Calculated properties

We ran r2SCAN meta-GGA on KP4N7 in Pnma, #62 and found that its isochoric specific heat at 298 K is 0.650 J/(g K).
When calcium thioaluminate in Pnma, #62 is calculated with r2SCAN meta-GGA, the isochoric specific heat at 298 K is 0.682 J/(g K).
When Ba2CdBr6 in P2_1/c, #14 is calculated with r2SCAN+rVV10, the isochoric specific heat at 298 K is 0.254 J/(g K).
When Sr4PBr5 in C2/m, #12 is calculated with r2SCAN+rVV10, the isochoric specific heat at 298 K is 0.310 J/(g K).
We ran r2SCAN+rVV10 on AgAlSiTe4 in I-4, #82 and found that its isochoric specific heat at 298 K is 0.242 J/(g K).
We ran r2SCAN+U on Mg2NiF6 in P4_2/mnm, #136 and found that its isochoric specific heat at 298 K is 0.826 J/(g K).
We ran r2SCAN meta-GGA on BaIn2O4 in P2_1/m, #11 and found that its isochoric specific heat at 298 K is 0.338 J/(g K).
We ran r2SCAN+rVV10 on Ba4SbAsO in I4mm, #107 and found that its isochoric specific heat at 298 K is 0.221 J/(g K).
We ran r2SCAN meta-GGA on Sr2CuFeO3S in P4/nmm, #129 and found that its isochoric specific heat at 298 K is 0.462 J/(g K).
We ran r2SCAN meta-GGA on CaNb2O4 in Pbcm, #57 and found that its isochoric specific heat at 298 K is 0.450 J/(g K).
We ran r2SCAN meta-GGA on Ca10(AsO4)6Se in P-3, #147 and found that its isochoric specific heat at 298 K is 0.592 J/(g K).
We ran r2SCAN meta-GGA on Li2Si2O5 in Ccc2 and found that its isochoric specific heat at 298 K is 0.939 J/(g K).
We ran r2SCAN meta-GGA on In2Ga3P3S3 in Pmm2, #25 and found that its isochoric specific heat at 298 K is 0.389 J/(g K).
We ran r2SCAN+U on BaFe(SeO4)2 in P-1, #2 and found that its isochoric specific heat at 298 K is 0.467 J/(g K).
When Eu4OBr6 in P6_3mc, #186 is calculated with r2SCAN+rVV10, the isochoric specific heat at 298 K is 0.240 J/(g K).
When cobalt carbonate in Pnma, #62 is calculated with r2SCAN+U, the isochoric specific heat at 298 K is 0.649 J/(g K).
We ran r2SCAN meta-GGA on Li2Cu3(SeO3)2(SeO4)2 in C2/c and found that its isochoric specific heat at 298 K is 0.571 J/(g K).
We ran r2SCAN+rVV10 on CsCl-type cesium iodide in Pm-3m, #221 and found that its isochoric specific heat at 298 K is 0.191 J/(g K).
When KNdGeS4 in P21 is calculated with r2SCAN+rVV10, the isochoric specific heat at 298 K is 0.415 J/(g K).
We ran r2SCAN+rVV10 on AlPSe3S in P1, #1 and found that its isochoric specific heat at 298 K is 0.402 J/(g K).
We ran r2SCAN meta-GGA on Zn2MnPd2O8 in C2/m, #12 and found that its isochoric specific heat at 298 K is 0.455 J/(g K).
When K3Ni2F7 in I4/mmm is calculated with r2SCAN+U, the isochoric specific heat at 298 K is 0.725 J/(g K).
We ran r2SCAN+U on MgVO3 in Cmcm, #63 and found that its isochoric specific heat at 298 K is 0.722 J/(g K).
We ran r2SCAN meta-GGA on anatase HfO2 in I41/amd and found that its isochoric specific heat at 298 K is 0.271 J/(g K).
When Rb2LiFeF6 in Fm-3m, #225 is calculated with r2SCAN+U, the isochoric specific heat at 298 K is 0.636 J/(g K).
We ran r2SCAN+rVV10 on antimony sulfobromide in Pnma, #62 and found that its isochoric specific heat at 298 K is 0.303 J/(g K).
We ran r2SCAN+rVV10 on K2PrCl5 in Pnma, #62 and found that its isochoric specific heat at 298 K is 0.482 J/(g K).
When Cs2AgVS4 in Fddd, #70 is calculated with r2SCAN+rVV10, the isochoric specific heat at 298 K is 0.330 J/(g K).
When Sr3Fe3NbSi2O14 in P321, #150 is calculated with r2SCAN+U, the isochoric specific heat at 298 K is 0.526 J/(g K).
We ran r2SCAN meta-GGA on SbBO4 in I4_1/amd, #141 and found that its isochoric specific heat at 298 K is 0.459 J/(g K).
We ran r2SCAN+U+rVV10 on iron(II) iodide in C2/m, #12 and found that its isochoric specific heat at 298 K is 0.236 J/(g K).
We ran r2SCAN meta-GGA on Cu2MgSe2 in R-3m, #166 and found that its isochoric specific heat at 298 K is 0.385 J/(g K).